formula & system & functional & remark & distance from the Co solute to the nearest Cu atom [Å] & distance from the Co solute to the nearest Ta atom [Å] & net atomic charge of the Co solute (Bader) [e] & Hirshfeld magnetic moment of the cobalt solute [μB] & Co solute Voronoi volume [Å³] \\
\hline
Co at the coincidence interface of Cu(111) with Ta-terminated trigonal Ta2N(0001) & most stable site, one solute atom per 0.72 nm², matched at 13:9 surface cells, rotated by 13.9°, Ta2N strained by -1.2% and -1.2% & r2SCAN meta-GGA & an idealized interface, with no sites tried inside the Ta2N & 2.39 & 2.59 & -0.12 & 1.73 & 12.5 \\